Computed values

Compound	Space group	Case	Functional	Remark	Result
SiO2(101) surface in the α-cristobalite phase with a silanol number of 4.9 OH/nm² (single silanols)	-	etch step (*O)ZrF3 + HF(g) → *OH + ZrF4(g) (HF breaking the last Zr-O back bond; once the site has reacted with 2 HF; Zr in place of the reacting Si atom; the site also has a dative bond to *OH), lateral cell size: 1.63 nm²	r2SCAN+rVV10	-	zero-point vibrational energy (ZPVE) correction to the pre-reaction adsorption energy 0.08 eV; zero-point contribution to ΔE_rxn from separated reactants to separated products 0.04 eV
hydroxylated m-HfO2(001) with 7.6 bridging OH per nm²	-	reaction O-H* + O-SiH3* → (O)2SiH2* + H2 (later ligand exchange; following O-H* + SiH3(NiPr2) → O-SiH3* + HNiPr2; the grafted Si is bonded to one O of the surface), computational cell spanning 1.06 nm^2	r2SCAN+rVV10	not checked against measurements	reaction energy to separated products at the most favourable site found -0.68 eV
Si(110), with one H on each top Si atom	-	etch step (*Si)(*SiH)2Si(OCH3) + H2O(g) → (*Si)(*SiH)Si(OCH3)(OH) + *SiH2 (H2O breaking the Si-Si chain bond), 1.25 nm² cell	transition-state theory on HSE06-D3(BJ)//r2SCAN+rVV10	r2SCAN+rVV10 missed its lab check on barriers	log10 of the reaction rate per free site in s⁻¹ from the gas phase at 1 Torr and 25 °C -31.1; log10 of the reaction rate per free site in s⁻¹ from the gas phase at 1 Torr and 250 °C -16.8; log10 of the reaction rate per free site in s⁻¹ from the gas phase at 1 Torr and 600 °C -9.0; log10 of the elementary-step rate constant in s⁻¹ from the adsorbed state at T = 25 °C -24.3
*CH3CH(CH3)OH → *CH3C(CH3)OH + *H on PF3*-precovered Ir(111), 2.9 PF3* nm⁻²	-	periodic surface cell of 1.03 square nanometres	harmonic transition-state theory on r2SCAN+rVV10//rev-vdW-DF2	the same calculation in rev-vdW-DF2 missed its lab check on clean surfaces' barriers; may be too fast, as any rise to the separated fragments isn't counted	log₁₀ of the forward rate constant k_f (s⁻¹) at 200 °C 6.4; log₁₀ of the forward rate constant k_f (s⁻¹) at 300 °C 7.7; log₁₀ of the forward rate constant k_f (s⁻¹) at 400 °C 8.6
reaction HI* → H* + I* on Ru(0001) precovered with 1.3 PhEt per nm²	-	1.59 nm² cell, PhEt: ethylbenzene	harmonic transition-state theory on optB88-vdW//rev-vdW-DF2	the same calculation in rev-vdW-DF2 missed its lab check on clean surfaces' barriers	log₁₀ of the forward rate constant k_f (s⁻¹) at 200 °C 11.0; log₁₀ of the forward rate constant k_f (s⁻¹) at 300 °C 11.3; log₁₀ of the forward rate constant k_f (s⁻¹) at 400 °C 11.5; log10 of the reverse rate coefficient in s⁻¹ per surface site at 300 °C, for unit coverages of the reacting species -6.9
SiC	P63mc	Al on Si's site at the C core of the basal 90° Shockley partial, 4H polytype, Burgers vector 1/3⟨1-100⟩, line along ⟨11-20⟩, glide plane (0001), core structure: glide set, with the single-period reconstruction, one defect per 12.3 Å of line	HSE06 on r2SCAN geometries	the same calculation in r2SCAN missed its lab check in Si	binding energy to the dislocation in charge state -1 (positive = attractive) 0.47 eV
amorphous multicomponent oxide with In, Ga and Zn cations in a mole ratio of 2:3:1	-	In atom (neighbours O at 2.02, 2.04, 2.07, 2.18 and 2.40 Å; nearest metal Ga at 2.90 Å; 2.54 Å from the defect) at an O vacancy (charge +2; the missing O was bonded to 1 In and 2 Ga; nearest metals Ga at 2.4 Å, In at 2.5 Å, Ga at 3.4 Å, In at 3.4 Å and Ga at 3.4 Å)	HSE06 on r2SCAN geometries	such values missed their lab check, which had only other elements; a learned potential made the glass; includes a lasting rearrangement of the glass	C_Q(¹¹⁵In) 326 MHz; EFG asymmetry parameter η 0.51
gaseous Sc(C12H22NO2)3 (C12H22NO2 has SMILES CCC(C=C([O-])C(C)(C)C)=NCCOC)	-	from a hypothetical P21/c polymorph, 4 formula units per primitive cell, isotypic with the Er analogue	rev-vdW-DF2	-	permanent dipole moment 3.19 D; average scandium–oxygen bond length 2.210 Å; average scandium–nitrogen bond length 2.342 Å